* NbRuP [Pnma]: r2SCAN total magnetic moment per atom 0.0 μ_B/atom